DFT results

Fe$_2$La$_2$O$_3$S$_2$ in I4/mmm, +2.4% [110] uniaxial strain, lateral dimensions fixed by PBEsol+DMFT → maximum PM-phase persistent d-shell moment 3.794 μB, largest instantaneous d-electron local moment 3.824 μB
chalcopyrite cadmium germanium arsenide, (100) plane strained biaxially by -3.6%, remaining dimensions unchanged by DFT-HSE06 → calculated smallest valence-to-conduction band gap at the same k-point 0.894 eV [measured: unstrained CdGeAs2 (chalcopyrite, I-42d): band gap 0.53 eV (298 K)]
Cs$_2$GeClBr$_3$ in Immm, ε$_{biax}$ = -1% in the (001) plane by DFT-r2SCAN → hole conductivity effective mass (directional harmonic mean) 0.177 m_0, elastic strain energy 1.235 meV/atom, average in-plane normal stress (+ tensile, − compressive) -0.490 GPa
Ti$_6$O in P$\bar{3}$1m by r2SCAN+rVV10 → average DOS within approximately ±0.2 eV of the Fermi level 0.682 states/eV per atom
WNb$_2$Hf$_2$C$_5$ in R3m by DFT-r2SCAN → volume per atom 11.5 Å^3/atom
GaPd$_6$W in P4/mmm, ε$_{biax}$ = +2% in the (100) plane by MACE-MPA-0 (machine-learned potential) → volume per atom 15.4 Å^3/atom
Y5AgSe8 in I-4 by DFT-HSE06 → calculated electronic band gap 2.34 eV
Sn$_2$Cu$_2$AuNi$_3$ in Amm2 by MACE-MPA-0 (machine-learned potential) → volume per atom 14.6 Å^3/atom
GeSi$_5$ in P$\bar{3}$m1, under uniaxial strain of +2% in the [0001] direction by Tersoff (force field) → volume per atom 20.7 Å^3/atom
alpha-cristobalite silica by rev-vdW-DF2 → lowest zone-center optical phonon frequency (negative if imaginary) 74.34 cm⁻¹
Mo$_3$Ta$_2$ in I4/mmm by DFT-r2SCAN → stiffness matrix element C33 425.8 GPa, stiffness matrix element C44 77.69 GPa, Hill-averaged Poisson ratio 0.324, longitudinal sound speed in the polycrystalline material 5.370 km/s, transverse acoustic velocity v$_T$ in polycrystalline form 2.741 km/s, Debye temperature derived from elastic moduli 359.7 K
Sn$_4$Pt$_3$RhLa$_2$ in P$\bar{4}$m2, under 2 GPa by BLYP → average DOS within approximately ±0.2 eV of the Fermi level 0.672 states/eV per atom
Ga$_4$NiCo$_2$Y in R$\bar{3}$m by HSE03 → average DOS within approximately ±0.2 eV of the Fermi level 0.422 states/eV per atom
AlFe$_8$Ti$_3$ in P3m1 by MACE-MPA-0 (machine-learned potential) → volume per atom 12.6 Å^3/atom
InAgP$_2$SeS$_5$ in P1 by PET-MAD-S 1.6+D3(BJ) (machine-learned potential) → lowest zone-center optical phonon frequency (negative if imaginary) 23.25 cm⁻¹
InAu$_2$Ag$_6$ in Immm by r2SCAN+rVV10 → volume per atom 17.4 Å^3/atom
TaZrHfO$_6$ in Cmcm by DFT-PBEsol → average DOS within approximately ±0.4 eV of the Fermi level 0.545 states/eV per atom, ΔE relative to the I4mm configuration 9.195 meV/atom
Bi$_3$Cu$_2$Ag$_4$Au$_3$ in P3m1 by DFT-HSE06 (remark: doubtful) → average DOS within approximately ±0.4 eV of the Fermi level 0.228 states/eV per atom
CuSb2Se6 in C2/m by r2SCAN+rVV10 → ΔH$_f$ -0.06 eV atom⁻¹
palmierite-type Nb$_2$Ba$_3$O$_8$, ε$_{biax}$ = -0.5% in the (0001) plane by DFT-HSE06 → calculated smallest valence-to-conduction band gap at the same k-point 6.263 eV
CaLu2O4 in Fd-3m by CAM-B3LYP (remark: without LO-TO splitting) → highest phonon wavenumber at q = 0 (without LO–TO splitting) 596 cm⁻¹
Ga$_4$MnNi$_3$La$_2$ in P$\bar{4}$m2 by DFT-PBEsol → volume per atom 17.2 Å^3/atom
PbMg2Cl6 in P-31m by LAK → median optical excitation energy 9.937 eV
Fe$_3$VTa$_2$ in P6$_3$/mmc by MS-PBEl (remark: doubtful: it includes the strain energy of another functional's geometry) → ΔH$_f$ -0.18 eV atom⁻¹